Simulation summary

[transition-state theory on optB88-vdW//r2SCAN+rVV10] a-SiO2 slab with 4.1 surface OH per nm², reaction O-[C3H9Si]* + MoOF4 → O-MoOF3* + [C3H9Si]F at a full inhibitor layer of (dimethylamino)trimethylsilane (bound by SiMe3(NMe2) + H* → SiC3H9* + C2H7N; 2.8 per nm²), less one molecule per cell,, lateral cell area 1.45 nm², under 10 Pa of gas (remark: not checked against measurements; one patch of a glass that a learned potential made; the slab has a lower form; with estimated vibrations): log10 of the rate constant of the reaction from the adsorbed state in s⁻¹ (400 °C) = 0.7
[transition-state theory on rev-vdW-DF2//r2SCAN+rVV10] a-Ta2O5 slab with 4.7 surface OH per nm², reaction C3H9Si* + H2 → C3H10Si + H* at a full inhibitor layer of (dimethylamino)trimethylsilane (bound by SiMe3(NMe2) + H* → SiC3H9* + C2H7N; 3.9 per nm²), lateral cell area 1.27 nm², under 10 Pa of gas (remark: r2SCAN+rVV10 missed its lab check on layers' densities and losses; one patch of a glass that a learned potential made; the slab has a lower form; with estimated vibrations): log10 of the rate constant of the reaction from the adsorbed state in s⁻¹ (250 °C) = -12.6
[transition-state theory on optB88-vdW//r2SCAN+rVV10] bare Mo(110), reaction [C4H9S]* + Mo(PhEt)2 → [C4H9S]Mo(PhEt)* + PhEt (Mo(PhEt)2 = bis(ethylbenzene)molybdenum) at a full inhibitor layer of butanethiol (bound by BuSH → C4H9S* + ½ H2; 5.9 per nm²), less one molecule per cell,, 1.54 nm² cell, gas at 10 Pa (remark: not checked against measurements; from a constrained structure, not a true saddle; its electronic state is in doubt; with estimated vibrations): log10 of the rate constant of the reaction from the adsorbed state in s⁻¹ (250 °C) = -36.8
[transition-state theory on rev-vdW-DF2//r2SCAN+rVV10] bare (0001) face of ruthenium, reaction Ru(dmbd)(CO)3 → C9H9O3Ru* + H* (by C-H scission; Ru(dmbd)(CO)3 = tricarbonyl(2,3-dimethylbutadiene)ruthenium) at a full inhibitor layer of pyridine (bound by pyridine → pyridine*; 2.5 per nm²), lateral cell area 1.57 nm², under 10 Pa of gas (remark: not checked against measurements; with estimated vibrations): log10 of the rate constant of the reaction from the adsorbed state in s⁻¹ (250 °C) = -7.3
[transition-state theory on HSE06-D3(BJ)//r2SCAN+rVV10] β-Si3N4(0001) with 6.0 OH and 6.0 NH per nm², reaction MoO2Br2 → MoO2Br2(HO)* (in which the surface's Si-O bond parts, with what it took from the surface in brackets), 1.50 nm² cell, gas at 10 Pa (remark: r2SCAN+rVV10 missed its lab check on sticking probabilities; the slab has a lower form; with estimated vibrations): log10 of the rate constant of the reaction from the adsorbed state in s⁻¹ (250 °C) = -1.4
[transition-state theory on rev-vdW-DF2//r2SCAN+rVV10] bare (110) face of tungsten, reaction Mo(CO)6 → Mo(CO)5* + CO* at a full inhibitor layer of hexanethiol (bound by HexSH → C6H13S* + ½ H2; 6.1 per nm²), lateral cell area 1.48 nm², under 10 Pa of gas (remark: not checked against measurements; from a constrained structure, not a true saddle; other bonds change too; the inhibitors move aside, over an unknown barrier; the top may be a constrained point on the way into the layer; with estimated vibrations): log10 of the rate constant of the reaction from the adsorbed state in s⁻¹ (250 °C) = -20.2
[transition-state theory on rev-vdW-DF2//r2SCAN+rVV10] Cu2O(100) with 5.6 bridging OH per nm² (a model of copper's native oxide), reaction AlMe3 → C3H8Al* + H* (by C-H scission; AlMe3 = trimethylaluminium), 1.43 nm² cell, gas at 10 Pa (remark: this method missed its lab check on sticking probabilities; a lower path may exist; with estimated vibrations): log10 of the rate constant of the reaction from the adsorbed state in s⁻¹ (250 °C) = 0.4
[transition-state theory on optB88-vdW//r2SCAN+rVV10] a-Al2O3 slab with 7.2 surface OH per nm², reaction SiCl4 → SiCl3* + Cl*, lateral cell area 1.11 nm², under 10 Pa of gas (remark: r2SCAN+rVV10 missed its lab check on sticking probabilities; a higher saddle may lie on the way; includes a surface proton's move; one patch of a glass that a learned potential made; other bonds change too; the slab has a lower form; with estimated vibrations): log10 of the rate constant of the reaction from the adsorbed state in s⁻¹ (250 °C) = 10.6
[transition-state theory on ωB97M-V//r2SCAN+rVV10] amorphous HfO2 with 6.7 OH per nm², reaction Hf(NMe2)4 → HfC8H24N4(H)* (in which the surface's O-H bond parts, with what it took from the surface in brackets; Hf(NMe2)4 = tetrakis(dimethylamido)hafnium) at a full inhibitor layer of methanesulfonic acid (bound by MeSO3H + OH* → CH3SO3* + H2O; 4.2 per nm²), 1.19 nm² cell, gas at 10 Pa (remark: not checked against measurements; one patch of a glass that a learned potential made; other bonds change too; with estimated vibrations): log10 of the rate constant of the reaction from the adsorbed state in s⁻¹ (250 °C) = -1.5